Within r2SCAN with semicore states, an O atom (bonded to 1 In and 2 Ga at 1.83 to 2.16 Å) in amorphous In-Ga-Zn oxide (In:Ga:Zn = 2:3:1) (defect-free, quenched sample 5) (remark: such values missed their lab check; a learned potential made the glass) is found to have a C_Q(¹⁷O) of 4.54 MHz.